{"compound": "CaCd2C3N6", "space_group": "C2/m", "system": "(010)-oriented surface, 16.0 Å film", "method": "LDA", "ionization potential [eV]": 5.57}
{"compound": "Nb4CN2", "space_group": "I4/mmm", "system": "(100)-oriented surface, 6.6 Å film", "method": "PBE", "density of states within about 0.2 eV of the Fermi level [states/eV per atom]": 0.573}
{"compound": "Ba2PCl", "space_group": "R-3m", "system": "(11-20) surface, 9.1 Å film", "method": "LDA", "electron affinity [eV]": 2.19}
{"compound": "LiAg2Br3", "space_group": "Cmmm", "method": "PBE", "mean electronic relative permittivity": 5.256, "long-wavelength refractive index (mean over directions)": 2.293}
{"compound": "zinc-blende ZnSe", "space_group": "F-43m", "system": "neutral missing Se atom, 32-atom cell", "method": "PBEsol", "mean outward shift of the defect site's first shell of neighbours [Å]": -0.176, "largest shift of a host atom [Å]": 0.729}
{"compound": "o-hafnium dioxide", "space_group": "Pca21", "system": "(100)-oriented surface, 10.5 Å film", "method": "PBE", "calculated smallest direct gap [eV]": 4.215, "observed": "bulk HfO2 (phase not stated): smallest direct gap 5.9 eV"}
{"compound": "mercuric telluride (HgTe)", "space_group": "P3221", "system": "Se replacing Te, 1 in 12", "method": "r2SCAN", "substitution energy [eV]": -0.13}
{"compound": "TiMoSi2", "space_group": "P-6m2", "system": "(010)-oriented surface, 5.8 Å film", "method": "LDA", "remark": "doubtful: it includes the strain energy of another functional's geometry", "surface energy [J/m2]": 2.34}
{"compound": "FeCo2", "system": "slab model of the (001) surface, about 8 Å thick ({0001} on the underlying hexagonal axes)", "method": "WC", "magnetic moment [μB/atom]": 1.93}
{"compound": "wurtzite indium(III) antimonide", "system": "(10-10)-oriented surface, 8.0 Å film", "method": "HSE06", "electron affinity [eV]": 3.66, "observed": "InSb (zincblende, F-43m): electron affinity 4.59 eV (298 K)"}
{"compound": "Ge2HfSiN4O2", "space_group": "P1", "method": "MACE-MPA-0+D3(BJ) (machine-learned potential)", "formation energy [eV/atom]": -1.28}
{"compound": "Hf3S5Se", "space_group": "Cm", "system": "sheet, 1 layer", "method": "rVV10", "electron affinity [eV]": 5.18}